First-principles data

Calculations on Zn11Sn [I41/amd] with r²SCAN yield a Zn 3d partial density of states at the Fermi level per eV per Zn atom of 0.005, a Sn 5s partial density of states at the Fermi level per eV per Sn atom of 0.010 and a Sn 5p partial density of states at the Fermi level per eV per Sn atom of 0.33.